Calculated properties

Calculations on wurtzite ZnS with 41.7% Mg on the cation sublattice (0 GPa, one Zn₂₈Mg₂₀S₄₈ quasirandom supercell, spatially uniform +P to −P switching through P6_3/mmc) with PBEsol (remark: not checked against measurements) yield a polarization reversal barrier of 208.5 meV per formula unit and an energy difference between the reversed and initial states at fixed dopant positions of -0.1 meV per formula unit.
Calculations on HfO₂ (polar orthorhombic, No. 29) doped with Si and Sn on 6.25% and 6.25% of the cation sites respectively (zero stress, single Hf₂₈Si₂Sn₂O₆₄ SQS, homogeneous polarization switching via the tetragonal phase) with HSE06 on r2SCAN+rVV10 geometries (remark: not checked against measurements; the polar phase is strongly distorted; the path passes a structure below both polar states; the tetragonal structure is distorted) yield a polarization reversal barrier of 23.2 meV per formula unit.
With PBEsol, we obtain for Sr-doped polar orthorhombic Hf₀.₅Zr₀.₅O₂ (Pca2₁) with Sr on 3.12% of cation sites and charge-compensating vacancies on 1.56% of O sites (uniform cation-plane-crossing switching path through Pbcm (oxygen crosses), (001) film, ε_biax = -2%, one quasirandom Zr₁₆Hf₁₅SrO₆₃ cell) (remark: not checked against measurements) a polarization reversal barrier of 128.5 meV per formula unit, an energy difference between the reversed and initial states at fixed dopant positions of 0.6 meV per formula unit and a ferroelectric polarization Ps along c, half of the total reversal 2P_s of 63.9 μC/cm2.
Calculations on polar o-ZrO₂ co-doped with cation-site La (6.25%) and anion-site Cl (3.12%) (zero stress, single Zr₃₀La₂O₆₂Cl₂ SQS, homogeneous polarization switching via the tetragonal phase) with PBEsol (remark: not checked against measurements) yield a polarization reversal barrier of 66.7 meV per formula unit, an energy difference between the reversed and initial states at fixed dopant positions of 27.5 meV per formula unit and a ferroelectric polarization Ps along c, half of the total reversal 2P_s of 51.2 μC/cm2.
With LDA, we obtain for wurtzite AlN with Ca on 16.7% of the cation sites and Ti on 16.7% of the cation sites ((0001) film at +1% biaxial strain, one quasi-random Al32Ca8Ti8N48 cell, uniform polarization reversal through the layered hexagonal structure) (remark: not checked against measurements) a polarization reversal barrier of 222.6 meV per formula unit, an energy difference between the reversed and initial states at fixed dopant positions of -6.1 meV per formula unit and a ferroelectric polarization Ps along c, half of the total reversal 2P_s of 113.2 μC/cm2.
With r2SCAN+rVV10, we obtain for wurtzite AlN with 33.3% Y on the cation sublattice (film orientation (0001), biaxial strain -2%, one Al₃₂Y₁₆N₄₈ SQS, switching path: uniform, via layered hexagonal) (remark: not checked against measurements) a polarization reversal barrier of 441.5 meV per formula unit and an energy difference between the reversed and initial states at fixed dopant positions of 2.8 meV per formula unit.
With LDA, we obtain for Gd-doped polar orthorhombic HfO₂ (Pca2₁) with Gd on 6.25% of cation sites and charge-compensating vacancies on 1.56% of O sites ((001) film biaxially strained by 0%, one Hf₃₀Gd₂O₆₃ SQS, P reversal in 32 f.u., lowest path found, path unconstrained) (remark: not checked against measurements; the path passes a structure below both polar states) a polarization reversal barrier of 33.8 meV per formula unit.
With HSE06 on r2SCAN+rVV10 geometries, we obtain for wurtzite AlN with Mg on 16.7% of the cation sites and Hf on 16.7% of the cation sites ((0001) film at -1% biaxial strain, one quasi-random Al32Mg8Hf8N48 cell, uniform polarization reversal through the layered hexagonal structure) (remark: not checked against measurements) a polarization reversal barrier of 325.9 meV per formula unit.
With PBEsol, we obtain for ZrO₂ (polar orthorhombic, No. 29) doped with Sc and W on 6.25% and 3.12% of the cation sites respectively (zero stress, single Zr₂₉Sc₂WO₆₄ SQS, homogeneous polarization switching via the tetragonal phase) (remark: not checked against measurements) a polarization reversal barrier of 37.1 meV per formula unit, an energy difference between the reversed and initial states at fixed dopant positions of -1.0 meV per formula unit and a ferroelectric polarization Ps along c, half of the total reversal 2P_s of 53.9 μC/cm2.
With PBEsol, we obtain for Zn-Si co-doped wurtzite GaN with 8.33% Zn and 8.33% Si on the cation sites ((0001) film biaxially strained by 0%, one Ga₄₀Zn₄Si₄N₄₈ SQS, P reversal in 48 f.u., lowest path found, path unconstrained) (remark: not checked against measurements) a polarization reversal barrier of 102.7 meV per formula unit.
Calculations on polar orthorhombic (Pca21) HfO2 with Ti on 12.5% of the cation sites ((111) film at 0% biaxial strain, one quasi-random Hf28Ti4O64 cell, uniform polarization reversal with the polar and spacer layers swapping roles) with r2SCAN (remark: not checked against measurements) yield a polarization reversal barrier of 34.0 meV per formula unit, an energy difference between the reversed and initial states at fixed dopant positions of -0.9 meV per formula unit and a ferroelectric polarization Ps along c, half of the total reversal 2P_s of 49.8 μC/cm2.
Calculations on polar orthorhombic (Pca21) Hf₀.₅Zr₀.₅O₂ with Sn on 6.25% of the cation sites ((001) thin film, in-plane biaxial strain 0%, one Hf₁₅Zr₁₅Sn₂O₆₄ quasirandom supercell, homogeneous ferroelectric switching along the polar/spacer layer-exchange path) with HSE06 on r2SCAN+rVV10 geometries (remark: not checked against measurements) yield a polarization reversal barrier of 56.4 meV per formula unit.